Calculated properties

compound	symmetry	method	remark	result
rhombohedral Bi₃InS₆	R3m, No. 160	HSE06+D3	-	calculated Eg (direct) 1.27 eV; mass per unit volume 6.51 g/cc; formation energy ΔEcp relative to the most competing phases 52 meV per atom
InAl3As4	I-42m	HSE06	-	calculated Eg (direct) 2.16 eV; calculated band-gap energy (incl. SOC) 2.03 eV
LaPr(BO3)2	P21/m	HSE06	4f levels left out	calculated Eg (direct) 6.42 eV
rhombohedral SnGeTeSe	R3m, No. 160	HSE06	-	calculated Eg (direct) 0.62 eV